formula; space group; case; method; remark; result
reaction cyclo[CH(SiI₃)CHCHCHCH]* → cyclo[CH(SiI₂)CHCHCHCH]* + I* on Ni/Si-terminated NiSi(010) (axes b < a < c); -; -; rev-vdW-DF2; -; "Si–I distance in the transition state, breaking bond 3.03 Å; magnitude of the TS imaginary frequency with the slab atoms held fixed 34 cm⁻¹; net atomic Bader charges summed over the adsorbate in the transition state -1.54 e; zero-point vibrational energy correction to the forward reaction barrier -0.03 eV"
Ga-Zn-O in the amorphous phase (Ga:Zn at. ratio 1:2); -; "O atom (bonded to 1 Ga and 3 Zn; 2.93 Å from the defect) at an O vacancy holding one H (charge +1; as H on metal; the missing O was bonded to 2 Ga and 1 Zn; nearest metals Ga at 2.1 Å, Zn at 2.3 Å, Ga at 2.4 Å, Ga at 3.0 Å and Zn at 3.2 Å)"; LAK on r2SCAN geometries; "such values missed their lab check; a learned potential made the glass; includes a lasting rearrangement of the glass"; ¹⁷O C_Q -2.87 MHz
bare W(110) surface; -; "band of the umbrella of CH3 bonded to N (mixed with the antisymmetric deformation of CH3 bonded to Si and W; 2 modes per cell) at the reacting site after the step SiMe3(NMe2) → SiMe3* + NMe2*, cell area 1.1 nm²"; rev-vdW-DF2; "not checked against measurements; the product may have lower forms"; per-cell infrared absorption intensity for light polarized normal to the surface 0.5 km/mol
gaseous GeCl2(NCMe); -; name: (acetonitrile)dichlorogermanium; G0W0@ωB97X-D3(BJ)//ωB97X-D3(BJ); -; "binding energy of occupied level 7 counted down from the HOMO, degenerate levels counted once 13.8 eV; binding energy of occupied level 8 counted down from the HOMO, degenerate levels counted once 14.6 eV; binding energy of occupied level 9 counted down from the HOMO, degenerate levels counted once 17.0 eV; binding energy of occupied level 10 counted down from the HOMO, degenerate levels counted once 17.1 eV; binding energy of occupied level 11 counted down from the HOMO, degenerate levels counted once 18.5 eV"
a P vacancy with added F near the interface of pseudomorphic In0.5Ga0.5As on InP(001); -; 2.3 Å into the InP from interface 1; TASK; "one site in one model; includes a wider rearrangement of the stack; the same calculation in HSE06 missed its lab check"; Fermi level position above the In₀.₅Ga₀.₅As VBM where the stable charge state changes between +2 and 0 0.19 eV
Cl transfer to the surface (CoCl₂* → CoCl* + Cl*) on the Si-terminated CoSi₂(111) slab with a preadsorbed I layer of 6.3 atoms nm⁻²; -; surface cell area 1.12 nm²; r2SCAN+rVV10//rev-vdW-DF2; "this method puts whole depositions too far uphill; the layer rearranges into a lower form than its reference; the layer has a lower arrangement that the search missed"; reaction energy relative to isolated adsorbed species, without coadsorbate interactions -0.41 eV
clean a-Al₂O₃ slab; -; C atom (bonded to 2 H, C and Zn, and to Al of the surface) of intact adsorbed ZnEt2, surface concentration Γ = 0.90 nm⁻²; HSE06 ΔSCF on r2SCAN+rVV10 geometries; "its lab check passed, but had no case like this; one small patch, and a learned potential made the glass; at best metastable, as a reacted form is lower; a bond of the surface opens"; C 1s binding energy (referenced to the vacuum level of the adsorbate-free surface, calibrated to one measured line) 289.80 eV
(100)-oriented Si₀.₅Ge₀.₅ in the 2×1 dimer reconstruction with one chemisorbed H at every dimer atom; -; "Si atom (in Cl5Si2; bonded to 3 Cl and Si) of the adsorbed product of the step Si-H* + Si2Cl6 → Si-Si(SiCl3)Cl2* + HCl (SiCl3 = trichlorosilyl), surface concentration Γ = 0.82 nm⁻²"; HSE06 ΔSCF on r2SCAN+rVV10 geometries; "its lab check passed, but had no case like this; one random arrangement of the alloy; the product may have lower forms"; "Si 2p3/2 binding energy (referenced to the vacuum level of the adsorbate-free surface, calibrated to one measured line) 107.53 eV; Si 2p3/2 chemical shift referenced to the substrate's own Si 2p3/2 line 3.53 eV"
oxygen interstitial near the interface between monoclinic HfO₂(001) and amorphous SiO₂; -; 5.1 Å into the monoclinic HfO2 from interface 2, bonded to 3 Hf + 1 O at charge +2, bonded to 3 Hf at charge -2; DFT-HSE06; "one site in one model; a metastable level; the defect moves or rebonds away from this site; this method missed its lab check"; "defect level (0/-1) above E_V of a-SiO₂ 2.67 eV; conduction band minimum of amorphous SiO₂ minus the (0/-1) charge transition level 4.80 eV; defect level (-1/-2) measured from the valence band edge of monoclinic HfO₂ 1.58 eV; energy of the monoclinic HfO₂ CBM above the (-1/-2) defect transition level 4.10 eV; defect level (-1/-2) above E_V of a-SiO₂ 2.14 eV; conduction band minimum of amorphous SiO₂ minus the (-1/-2) charge transition level 5.33 eV"
Ga-Zn-O in the amorphous phase (Ga:Zn at. ratio 1:5); -; "interstitial H (charge 0; as H on metal; nearest metals Zn at 1.7 Å, Zn at 1.8 Å, Zn at 2.4 Å, Zn at 2.7 Å and Zn at 3.4 Å)"; DFT-HSE06; "not checked against measurements; a learned potential made the glass; the structure isn't a minimum in HSE06"; energy relative to the mean of the two neighbouring charge states, positive if this form is never stable, counting only the hydride at -1 2.09 eV
N-doped amorphous Ga-Zn-O (one N_O, Ga:Zn = 5:1); -; -; HSE06 (relaxed in HSE06); "a learned potential made the glass; not checked against measurements, and a related check on crystals missed; the sites that gave a value needn't be typical"; width (standard deviation) of the distribution over sites of V_O filling energies (from half a molecule of N₂, charge going from +2 to -1, E_F = E_CBM) 0.70 eV
fluorinated monoclinic HfO₂(-111) surface (18.3 F/nm²); -; "C atom (bonded to 3 H and C; 1.9 Å above the adsorbate-free surface's top heavy atom) of intact adsorbed ZnEt2, surface concentration Γ = 0.76 nm⁻²"; PBEsol ΔSCF on r2SCAN+rVV10 geometries; "not checked against measurements; the surface is metastable, as it has a lower form; a bond of the surface opens"; core-level C 1s binding-energy shift relative to C bonded to 3 H and C in gaseous ZnEt2 -0.56 eV
wurtzite gallium nitride; P6₃mc; complex formed by Li substituting for Ga and Si substituting for Ga, charge 0, Cs symmetry, local vibrational mode: the 10th highest of 11, in a phonon gap; DFT-r2SCAN; its lab check passed, but had no case like this; "harmonic vibrational wavenumber 399 cm⁻¹; harmonic wavenumber ν̃ of the ⁶Li-labeled defect (⁶Li replacing ⁷Li) 408 cm⁻¹"
zinc blende indium phosphide; F-43m; C interstitial defect, q = +2, no scattering by free electrons or holes; PBEsol (partly with r2SCAN force constants) + T-matrix and Boltzmann transport; "the same calculation in r2SCAN missed its lab check on dopants that give free carriers; the defect's scattering is probably a little low; from a small supercell, whose images affect the defect strongly"; "defect density required to reduce the lattice thermal conductivity by 10% at 300 K 4.5e+17 cm^-3; defect density required to reduce the lattice thermal conductivity by 50% at 300 K 1.3e+19 cm^-3"
a bilayer of WSSe (Se-W-S from the bottom) on WSSe (S-W-Se from the bottom) in AbA BcB stacking; -; under a vertical pressure of 1 GPa, sites lettered from the bottom, anions in capitals; rev-vdW-DF2; "not checked against measurements; sensitive to the choice of valence shells"; distance from the top atomic plane of the lower layer to the bottom atomic plane of the upper layer 3.114 Å
second transition state in the aqueous cleavage of the Si-O bond of Si(NH2)2(OH)-OSiH3 (a cluster model of silicon oxynitride) by H2PO4⁻; -; "3 further explicit waters, etchant at 1 mol/L, associative path; at this point: Si-O breaks and H transfer"; B3LYP-D4/C-PCM; -; "Si–O_LG distance (LG: leaving group) 2.286 Å; imaginary frequency magnitude 116 cm⁻¹"
thermal ALD of Cu on Cu(111) from [Cu(Me-amd)]2, then NH3, then H2; -; doses: 10 Pa for 2 s then 100 Pa for 10 s then 100 Pa for 10 s, with 5 s purges, Me-amd: N,N'-dimethylacetamidinate; a mean-field microkinetic model on rev-vdW-DF2 (worse than guessing on published processes); "this model missed its lab check; the precursor already loosens a ligand as it lands; the model has no sink for the precursor's carbon, so any that stays limits growth; self-limited growth"; net Cu GPC at 100 °C 3.2 atoms/nm²
H₂O₂* → 2 OH* on Cl-precovered Mo(110) (8.9 Cl/nm²); -; surface cell area 1.12 nm²; harmonic transition-state theory on RPBE//rev-vdW-DF2; "the layer rearranges into a higher form than its reference, and a lower one may exist; the barrier may be too high, as the path starts above the reactants' lowest state; the saddle is mainly another motion than the bond's breaking"; log10 of the backward rate constant in site⁻¹ s⁻¹ at 300 °C and unit coverages -27.9
Σ7 (0001) twist grain boundary in hcp Hf; -; -; RPBE; not checked against measurements; W_sep (work of separation) 2.85 J m⁻²
bare rutile GeO2(110); -; "etch step (*O)GeCl4 → the surface without it + GeCl4(g) (GeCl4 leaving; once the site has reacted with 4 HCl), 1.07 nm² cell"; r2SCAN+rVV10; sensitive to the slab's thickness; ΔZPE of reaction to the separated products -0.02 eV
hexagonal SiC (4H, P6₃mc) containing 7.6×10²⁰ Mg atoms/cm³ in place of 1.56% of the Si atoms; -; neutral impurity under periodic boundary conditions, cubic-like (k) site surrounded by 4 C, site-symmetry group 3m, cell held at the undoped r2SCAN lattice, without spin-orbit coupling; DFT-r2SCAN; not checked against measurements; calculated undoped band-gap energy E_g0 2.605 eV
GaAl3P4; P-43m; Sb on P's site, an ordered alloy; DFT-r2SCAN; -; net atomic charge of Sb from Bader analysis, defect charge state 0 -1.56 e
HZO; Pc; complex formed by Ta substituting for Hf and a H interstitial defect, spin magnetic moments of 1 and 0 μB in charge states -1 and -2, respectively, metastable in charge state -2; DFT-HSE06; -; "total mass-weighted distortion ΔQ (-1/-2) 4.71 amu^½ Å; largest shift in atomic position between the relaxed -1 and -2 charge states 0.27 Å"
zinc blende boron arsenide; -; Si interstitial defect, neutral charge state; r2SCAN + T-matrix; "not checked against measurements; its structure depends on the supercell's size"; lowest phonon scattering resonance frequency (sharp or broad) from phase-shift analysis 2.4 THz
non-crystalline TiSi₂O₆; -; one Xe atom, deepest energy well in a single cell, centered 3.15 Å from the closest atom of the undisturbed matrix, with a closest contact of 3.36 Å between Xe and O; PBE0-D3(BJ) on r2SCAN+rVV10 geometries; "not checked against measurements; a learned potential made the glass; bonds of the glass change"; solution energy (relative to the free gas, negative if bound) -0.27 eV
non-centrosymmetric orthorhombic Pca21 ZrO₂ co-substituted with N on 1.56% of the anion positions and H on 1.56% of the anion positions; -; 0 GPa, relaxed Zr₃₂O₆₂NH supercell, single domain, 1-axis on the long axis, 3-axis on the polarization vector as defined from cubic fluorite; DFT (LDA); not checked against measurements; "C44 84 GPa; C55 92 GPa; C66 127 GPa"
the gas-phase reaction [In(NMe2)3]2 → 2 In(NMe2)3; -; -; a collision-limit estimate on ωB97M(2)//PBE0-D3(BJ); not checked against measurements; "log10 k_∞ (s⁻¹), upper bound, 200 °C -2.5; log10 k_∞ (s⁻¹), upper bound, 300 °C 1.3; log10 k_∞ (s⁻¹), upper bound, 400 °C 4.0"
intermediate of the gas-phase ligand exchange Hf(N(CH3)2)4 + AlI3 → Hf(N(CH3)2)3I + Al(N(CH3)2)I2; -; singlet state, off-pathway, with both old and new bonds present; PBE0-D3(BJ)//ωB97X-D3(BJ); not checked against measurements; enthalpy at 298 K with respect to the infinitely separated reactants -195.4 kJ mol⁻¹
amorphous indium gallium zinc oxide with an atomic ratio of In:Ga:Zn = 1:1:2; -; "O atom (bonded to 1 Ga and 2 Zn; 3.14 Å from the defect) at an O vacancy with one H 2.1 Å away (charge -1; as H on metal; the missing O was bonded to 1 Ga and 3 Zn; the metals nearest to the vacant site are Ga at 1.5 Å, Zn at 1.7 Å, Zn at 1.8 Å, Zn at 2.0 Å and Zn at 3.3 Å)"; DFT-r2SCAN; "such values missed their lab check; a learned potential made the glass; it may ionize in a larger cell; metals trap two of the electrons, and in HSE06 such forms are almost never as stable as charge +1"; "¹⁷O C_Q 4.88 MHz; electric-field-gradient (EFG) asymmetry η 0.41"
amorphous In-Zn oxide (In:Zn = 1:3); -; "Zn atom (bonded to 5 O; to 4 O without the defect; 2.28 Å from the defect) at an O vacancy (charge +2; the missing O was bonded to 3 In and 1 Zn; nearest metals In at 2.0 Å, Zn at 2.3 Å, In at 2.4 Å, In at 2.7 Å and In at 3.5 Å)"; DFT-r2SCAN; "not checked against measurements; a learned potential made the glass; includes a lasting rearrangement of the glass; without the cell's charged background, about 0.2 eV higher per unit of positive charge; with the core hole its sign may differ"; "initial-state contribution to the Zn 1s binding energy shift from the average over Zn atoms in the defect-free film -0.04 eV; initial-state Zn 1s core-level binding energy shift relative to the same atom in the defect-free structure -0.24 eV"
oxygen interstitial near the heterointerface of an amorphous ZrO₂ film on amorphous Al₂O₃; -; 2.7 Å into the amorphous Al2O3 from interface 1, bonded to 1 Al + 1 O at charge +2, bonded to 2 Al + 1 Zr at charge -2, Fermi level at the VBM of amorphous ZrO2, against O2 molecules; HISS; "one site in one model; not converged with the cell's size; its depth differs with its charge; not checked against measurements"; formation energy of the defect with charge q = -1 3.53 eV
substitutional Ga on one Si site 0.4 Å below the Si-terminated ZrSi₂(021) surface; -; axis convention c < a < b; BEEF-vdW on rescaled rev-vdW-DF2 geometries; the same calculation in rev-vdW-DF2 missed its lab check on pure metals; "substitutional incorporation energy (Ga source: gaseous GaH₃ minus 3/2 H₂, Si sink: crystalline Si) -1.33 eV; ΔE_seg (this site minus the equivalent site at 5.3 Å depth) -0.25 eV"